DFT results

Q: What does DFT-r2SCAN give for FeGaGe in Fddd, #70?
A: The Fe 3d orbital occupancy per atom is 6.9, the centroid of the occupied Fe 3d PDOS (E_F = 0) is -2.51 eV, the Ga 4s orbital occupancy per atom is 1.2, the centroid of the occupied Ga 4s PDOS (E_F = 0) is -6.34 eV, the Ga 4p orbital occupancy per atom is 2.1 and the centroid of the occupied Ga 4p PDOS (E_F = 0) is -4.37 eV.

Q: What does DFT-r2SCAN give for Y2ScPt4Ga3 in P-4m2, #115?
A: The Y 4d orbital occupancy per atom is 1.9, the centroid of the occupied Y 4d PDOS (E_F = 0) is -2.77 eV, the Sc 3d orbital occupancy per atom is 1.8, the centroid of the occupied Sc 3d PDOS (E_F = 0) is -2.57 eV, the Pt 5d orbital occupancy per atom is 8.9 and the centroid of the occupied Pt 5d PDOS (E_F = 0) is -3.88 eV.

Task: estimate the DFT-r2SCAN result for YNi2Sn in Pmma, #51.
Answer: Y 4d orbital occupancy per atom 2.2, centroid of the occupied Y 4d PDOS (E_F = 0) -2.59 eV, Ni 3d orbital occupancy per atom 8.9, centroid of the occupied Ni 3d PDOS (E_F = 0) -1.91 eV, Sn 5s orbital occupancy per atom 1.4 and centroid of the occupied Sn 5s PDOS (E_F = 0) -7.98 eV

Task: estimate the r2SCAN+rVV10 result for Tl3ScSb2Te6 in C2/m, #12.
Answer: Tl 6s orbital occupancy per atom 1.9, band center ε_6s − E_VBM of occupied Tl states -5.29 eV, Tl 6p orbital occupancy per atom 1.1, Sc 3d orbital occupancy per atom 1.7, band center ε_3d − E_VBM of occupied Sc states -2.22 eV and Sb 5s orbital occupancy per atom 1.9

Task: estimate the DFT-r2SCAN result for Ag2TeO3 in P21/c, #14.
Answer: Ag 4d orbital occupancy per atom 9.9, band center ε_4d − E_VBM of occupied Ag states -1.98 eV, Te 5s orbital occupancy per atom 1.3, band center ε_5s − E_VBM of occupied Te states -8.81 eV, Te 5p orbital occupancy per atom 2.0 and band center ε_5p − E_VBM of occupied Te states -4.76 eV

Q: What does DFT-r2SCAN give for Sc2Co3Si5 in C2/c, #15?
A: The Sc 3d orbital occupancy per atom is 2.0, the centroid of the occupied Sc 3d PDOS (E_F = 0) is -2.60 eV, the Co 3d orbital occupancy per atom is 8.1, the centroid of the occupied Co 3d PDOS (E_F = 0) is -2.30 eV, the Si 3p orbital occupancy per atom is 2.9 and the centroid of the occupied Si 3p PDOS (E_F = 0) is -4.36 eV.

Task: estimate the DFT-r2SCAN result for Ti9Ni2Ru18B8 in P4/mbm, #127.
Answer: B 2p orbital occupancy per atom 2.5 and centroid of the occupied B 2p PDOS (E_F = 0) -4.35 eV

Task: estimate the DFT-r2SCAN result for Zr6CoAu2 in P-62m, #189.
Answer: Zr 4d orbital occupancy per atom 3.1, centroid of the occupied Zr 4d PDOS (E_F = 0) -1.67 eV, Co 3d orbital occupancy per atom 7.9, centroid of the occupied Co 3d PDOS (E_F = 0) -2.31 eV, Au 5d orbital occupancy per atom 9.5 and centroid of the occupied Au 5d PDOS (E_F = 0) -5.33 eV

Task: estimate the DFT-r2SCAN result for CoZnSb in Pnma, #62.
Answer: Sb 5p orbital occupancy per atom 3.9 and centroid of the occupied Sb 5p PDOS (E_F = 0) -3.98 eV

Q: What does r2SCAN+rVV10 give for C16H12CuN8 in C2/c?
A: The Cu 3d orbital occupancy per atom is 9.2, the band center ε_3d − E_VBM of occupied Cu states is -2.08 eV, the C 2p orbital occupancy per atom is 2.7, the band center ε_2p − E_VBM of occupied C states is -4.90 eV, the N 2p orbital occupancy per atom is 3.8 and the band center ε_2p − E_VBM of occupied N states is -3.95 eV.

Q: What does r2SCAN+U give for TiTa3(PO4)6 in P1, #1?
A: The Ti 3d orbital occupancy per atom is 2.0, the band center ε_3d − E_VBM of occupied Ti states is -3.57 eV, the Ta 5d orbital occupancy per atom is 2.2, the band center ε_5d − E_VBM of occupied Ta states is -7.50 eV, the P 3p orbital occupancy per atom is 1.0 and the band center ε_3p − E_VBM of occupied P states is -8.23 eV.

Q: What does DFT-r2SCAN give for Pt3Sn4 in C2/m, #12?
A: The Pt 5d orbital occupancy per atom is 9.0, the centroid of the occupied Pt 5d PDOS (E_F = 0) is -3.75 eV, the Sn 5s orbital occupancy per atom is 1.5, the centroid of the occupied Sn 5s PDOS (E_F = 0) is -7.50 eV, the Sn 5p orbital occupancy per atom is 2.5 and the centroid of the occupied Sn 5p PDOS (E_F = 0) is -3.76 eV.

Task: estimate the r2SCAN+U result for MgCr3Am4O12 in P-1, #2.
Answer: Cr 3d orbital occupancy per atom 4.1, centroid of the occupied Cr 3d PDOS (E_F = 0) -3.09 eV, Am 6d orbital occupancy per atom 1.2, centroid of the occupied Am 6d PDOS (E_F = 0) -4.57 eV, Am 5f orbital occupancy per atom 6.2 and centroid of the occupied Am 5f PDOS (E_F = 0) -1.00 eV

Task: estimate the DFT-r2SCAN result for CeZnAsO in P4/nmm.
Answer: As 4s orbital occupancy per atom 1.7, centroid of the occupied As 4s PDOS (E_F = 0) -11.70 eV, As 4p orbital occupancy per atom 4.4, centroid of the occupied As 4p PDOS (E_F = 0) -3.52 eV, O 2p orbital occupancy per atom 4.7 and centroid of the occupied O 2p PDOS (E_F = 0) -4.92 eV

Task: estimate the DFT-r2SCAN result for RbK2CdH5 in I4/mcm.
Answer: Rb 4p orbital occupancy per atom 6.0, band center ε_4p − E_VBM of occupied Rb states -10.48 eV, K 3p orbital occupancy per atom 6.0, band center ε_3p − E_VBM of occupied K states -13.33 eV, Cd 4d orbital occupancy per atom 10 and band center ε_4d − E_VBM of occupied Cd states -7.49 eV

Task: estimate the r2SCAN+U result for CaFeSbO5 in C2/c.
Answer: O 2p orbital occupancy per atom 5.2 and band center ε_2p − E_VBM of occupied O states -2.36 eV